[rev-vdW-DF2] decomposition of surface-bound HCOOH to surface-bound CHOH and oxygen adatom on Ru(10-15): O–C distance in the transition state, breaking bond = 1.87 angstrom, imaginary frequency of the transition state (magnitude, rigid slab) = 390 cm^-1, Q_ads^TS (Bader, net) = -0.71 e, ΔE_ZPE‡ for the forward reaction = -0.04 eV
[rev-vdW-DF2] the reaction cyclo[CH(O)CHCHCHCHCHCHCH]* → cyclo[CHCHCHCHCHCHCHCH]* + O* on Cu(111): O–C distance in the transition state, breaking bond = 1.95 angstrom, imaginary frequency of the transition state (magnitude, rigid slab) = 290 cm^-1, Q_ads^TS (Bader, net) = -1.02 e, ΔE_ZPE‡ for the forward reaction = -0.03 eV
[rev-vdW-DF2] decomposition of surface-bound CFO to surface-bound CF and oxygen adatom on Rh(111): O–C distance in the transition state, breaking bond = 1.86 angstrom, imaginary frequency of the transition state (magnitude, rigid slab) = 547 cm^-1, Q_ads^TS (Bader, net) = -0.76 e, ΔE_ZPE‡ for the forward reaction = -0.07 eV
[rev-vdW-DF2] decomposition of surface-bound CF3CO to surface-bound CCF3 and oxygen adatom on Ir(111): O–C distance in the transition state, breaking bond = 1.84 angstrom, imaginary frequency of the transition state (magnitude, rigid slab) = 504 cm^-1, Q_ads^TS (Bader, net) = -0.90 e, ΔE_ZPE‡ for the forward reaction = -0.07 eV
[rev-vdW-DF2] the reaction HCOOH* → CHOH* + O* on Mo(110) precovered with 1.7 PhEt per nm², 1.75 nm² cell, PhEt: ethylbenzene (remark: the search may have missed a lower arrangement of the layer): O–C distance in the transition state, breaking bond = 1.94 angstrom, imaginary frequency of the transition state (magnitude, rigid slab) = 337 cm^-1, Q_ads^TS (Bader, net) = -1.22 e, ΔE_ZPE‡ for the forward reaction = -0.05 eV